DFT results

Task: estimate the r²SCAN+rVV10 result for orthorhombic ordered Mg0.75Zn0.25S [Pmn21].
Answer: formation enthalpy -1.47 eV atom⁻¹

Task: estimate the r2SCAN meta-GGA result for a (001) slab of orthorhombic HfVTc [Imma].
Answer: E_surf 2.92 J/m^2

Q: What does HSE06 hybrid DFT give for langasite-type La3Ga5HfO14?
A: The computed band-gap energy is 5.56 eV.

Q: What does r2SCAN meta-GGA give for tetragonal CuAlOTe [P4/nmm]?
A: The atomic volume is 15.8 Å³ per atom.

Task: estimate the r²SCAN+U result for lyonsite-type Li2Zn2Mo3O12.
Answer: G 32 GPa and modulus of elasticity 82 GPa

Task: estimate the r2SCAN meta-GGA result for cubic HgAl2O4 [Fd-3m].
Answer: net magnetization 0.00 μB per atom

Task: estimate the r2SCAN meta-GGA result for orthorhombic FePt5 [Cmmm].
Answer: atomic volume 14.9 Å³ per atom

Q: What does PBE0 give for Zr8GeSi7O32 [I-4]?
A: The atomic volume is 9.8 Å³ per atom.